[rSCAN] tetragonal Ba₂ZrPbO₆ [P4/mmm], (001) biaxial strain, ε = +2.4%: hole conductivity effective mass (directional harmonic mean) = 1.540 m₀